isolated neutral N–Sr atom pair, most stable electronic state found, E = 0 for the dissociated atoms by scalar-relativistic MP2 (remark: not checked against measurements) → two-body interaction energy at 1.8 Å separation -0.593 eV, two-body interaction energy at 2 Å separation -0.708 eV
isolated neutral He–Pt atom pair, most stable electronic state found, E = 0 for the dissociated atoms by scalar-relativistic ωB97M-V (remark: not checked against measurements; lacks spin-orbit coupling, which matters here) → two-body interaction energy at 1.2 Å separation 5.101 eV, two-body interaction energy at 1.3 Å separation 2.809 eV, two-body interaction energy at 1.4 Å separation 1.530 eV, two-body interaction energy at 1.5 Å separation 0.840 eV, two-body interaction energy at 1.6 Å separation 0.488 eV, two-body interaction energy at 1.8 Å separation 0.253 eV
isolated neutral Sr–Mo atom pair, most stable electronic state found, E = 0 for the dissociated atoms by scalar-relativistic r2SCAN (remark: not checked against measurements) → two-body interaction energy at 0.8 Å separation 492.5 eV, two-body interaction energy at 0.9 Å separation 311.8 eV, two-body interaction energy at 1 Å separation 198.8 eV, two-body interaction energy at 1.1 Å separation 127.1 eV, two-body interaction energy at 1.2 Å separation 82.31 eV, two-body interaction energy at 1.3 Å separation 53.83 eV
isolated neutral Cr–In atom pair, most stable electronic state found, E = 0 for the dissociated atoms by scalar-relativistic Hartree-Fock (remark: not checked against measurements) → two-body interaction energy at 2 Å separation 3.579 eV, two-body interaction energy at 2.2 Å separation 1.570 eV, two-body interaction energy at 2.4 Å separation 0.581 eV, two-body interaction energy at 2.6 Å separation 0.122 eV
isolated neutral Cl–Mn atom pair, most stable electronic state found, E = 0 for the dissociated atoms by scalar-relativistic MP2 (remark: not checked against measurements) → two-body interaction energy at 1.1 Å separation 41.21 eV, two-body interaction energy at 1.2 Å separation 26.50 eV, two-body interaction energy at 1.3 Å separation 16.18 eV, two-body interaction energy at 1.4 Å separation 9.234 eV, two-body interaction energy at 1.8 Å separation -1.581 eV, two-body interaction energy at 2 Å separation -3.264 eV
isolated neutral Nb–Ba atom pair, most stable electronic state found, E = 0 for the dissociated atoms by scalar-relativistic LDA (remark: not checked against measurements) → two-body interaction energy at 2.4 Å separation -1.882 eV, two-body interaction energy at 2.6 Å separation -2.215 eV
isolated neutral I–Hf atom pair, most stable electronic state found, E = 0 for the dissociated atoms by scalar-relativistic CCSD(T) (remark: not checked against measurements; lacks spin-orbit coupling, which matters here) → two-body interaction energy at 1.8 Å separation 10.58 eV
isolated neutral V–I atom pair, most stable electronic state found, E = 0 for the dissociated atoms by scalar-relativistic LDA (remark: not checked against measurements) → two-body interaction energy at 0.3 Å separation 7788.1 eV, two-body interaction energy at 0.35 Å separation 5258.3 eV, two-body interaction energy at 0.4 Å separation 3696.6 eV, two-body interaction energy at 0.45 Å separation 2684.7 eV, two-body interaction energy at 0.5 Å separation 1973.8 eV, two-body interaction energy at 0.6 Å separation 1077.2 eV
isolated neutral V–Se atom pair, most stable electronic state found, E = 0 for the dissociated atoms by scalar-relativistic Hartree-Fock (remark: not checked against measurements) → two-body interaction energy at 2 Å separation -0.162 eV
isolated neutral Fe–Tl atom pair, most stable electronic state found, E = 0 for the dissociated atoms by scalar-relativistic PBE0 (remark: not checked against measurements; lacks spin-orbit coupling, which matters here) → two-body interaction energy at 1 Å separation 182.1 eV, two-body interaction energy at 1.1 Å separation 118.4 eV, two-body interaction energy at 1.2 Å separation 78.43 eV, two-body interaction energy at 1.3 Å separation 52.47 eV, two-body interaction energy at 1.4 Å separation 34.74 eV, two-body interaction energy at 1.5 Å separation 22.70 eV
an isolated pair of neutral O and Sn atoms, lowest electronic state found, relative to the separate atoms by scalar-relativistic MP2 (remark: not checked against measurements) → two-body interaction energy at 0.5 Å separation 820.0 eV, two-body interaction energy at 0.6 Å separation 458.0 eV, two-body interaction energy at 0.7 Å separation 268.0 eV, two-body interaction energy at 0.8 Å separation 163.2 eV, two-body interaction energy at 0.9 Å separation 102.3 eV, two-body interaction energy at 1 Å separation 64.04 eV
isolated neutral Li–Se atom pair, most stable electronic state found, E = 0 for the dissociated atoms by scalar-relativistic ωB97M-V (remark: not checked against measurements) → two-body interaction energy at 0.35 Å separation 603.4 eV, two-body interaction energy at 0.4 Å separation 443.5 eV, two-body interaction energy at 0.45 Å separation 331.7 eV, two-body interaction energy at 0.5 Å separation 249.3 eV, two-body interaction energy at 0.6 Å separation 142.7 eV, two-body interaction energy at 0.7 Å separation 84.68 eV